[ωB97M-V//r2SCAN+rVV10] Si0.5Ge0.5(100)(2×1) at 1 ML H coverage (one H on each dimer atom), reaction Ge-H* + PH2(tBu) → Ge-PH2* + isobutane (PH2(tBu) = (tert-butyl)phosphine), 1.22 nm² cell (remark: not checked against measurements; one random arrangement of the alloy): energy change of reaction from isolated reactants to adsorbed products = -1.00 eV, reaction energy between isolated reactants and isolated products = -0.77 eV, by-product desorption energy = 0.24 eV
[rev-vdW-DF2//r2SCAN+rVV10] dried amorphous SiO2 surface exposing strained Si sites (free OH density 1.4 nm⁻²), reaction Hf(MeCp)2Me(OMe) → Hf(MeCp)2(OMe)* + Me* (opening one of the surface's Si-O bonds; Hf(MeCp)2Me(OMe) = methoxo(methyl)bis(methylcyclopentadienyl)hafnium), 1.45 nm² cell (remark: not checked against measurements; one patch of a glass that a learned potential made; the slab has a lower form): reaction energy from the separated reactants to the adsorbed products, with the surface annealed = -3.22 eV
[r2SCAN+rVV10] clean (100)-oriented TiN surface, reaction MoO2Cl2 → MoO2Cl* + Cl* at a full inhibitor layer of octylphosphonic acid (bound by OctPO3H2 → PC8H18O3* + ½ H2; 5.0 per nm²), 1.78 nm² cell (remark: not checked against measurements): energy change of reaction from isolated reactants to adsorbed products = -0.07 eV
[rev-vdW-DF2//r2SCAN+rVV10] bare Cu(111), reaction [C6H6N]* + AlCl3 → Cl* + [C6H6N]AlCl2 at a full inhibitor layer of aniline (bound by aniline → C6H6N* + ½ H2; 5.4 per nm²), less one molecule per cell,, 1.48 nm² cell (remark: not checked against measurements): reaction energy between isolated reactants and isolated products = -0.38 eV
[r2SCAN+rVV10] a-HfO2 slab with 6.7 surface OH per nm², reaction O-H* + HfCl4 → O-HfCl3* + HCl at a full inhibitor layer of isopropanol (bound by iPrOH + OH* → C3H7O* + H2O; 5.0 per nm²), 1.19 nm² cell (remark: not checked against measurements; includes a rearrangement of the surface; one patch of a glass that a learned potential made; other bonds change too): energy change of reaction from isolated reactants to adsorbed products = -0.81 eV, reaction energy between isolated reactants and isolated products = -0.46 eV
[rev-vdW-DF2//r2SCAN+rVV10] W(110) (clean surface), reaction Zr(NMe2)4 → C8H23N4Zr* + H* (by C-H scission; Zr(NMe2)4 = tetrakis(dimethylamido)zirconium) at a full inhibitor layer of aniline (bound by aniline → C6H6N* + ½ H2; 2.7 per nm²), 1.48 nm² cell (remark: not checked against measurements; a product has no bond to the surface, and might desorb): energy change of reaction from isolated reactants to adsorbed products = -0.16 eV
[r2SCAN+rVV10] a-WO3 with 4.1 OH/nm² (W native oxide model), reaction Hf(NMe2)4 → HfC8H24N4(H2)* (in which the surface's O-H bond parts, with what it took from the surface in brackets; Hf(NMe2)4 = tetrakis(dimethylamido)hafnium) at a full inhibitor layer of butylphosphonic acid (bound by BuPO3H2 + OH* → PC4H10O3* + H2O; 1.4 per nm²), 1.46 nm² cell (remark: not checked against measurements; one patch of a glass that a learned potential made): energy change of reaction from isolated reactants to adsorbed products = -3.74 eV
[r2SCAN+rVV10] (0001)-oriented Ru with a (2×2) superstructure of hcp-bound O (one O per four surface Ru atoms), reaction [C4H9S]* + HfCl4 → Cl* + [C4H9S]HfCl3* at a full inhibitor layer of butanethiol (bound by BuSH → C4H9S* + ½ H2; 5.7 per nm²), less one molecule per cell,, 1.76 nm² cell (remark: not checked against measurements; the reference layer relaxed to a lower form): energy change of reaction from isolated reactants to adsorbed products = -0.38 eV, reaction energy between isolated reactants and isolated products = 1.85 eV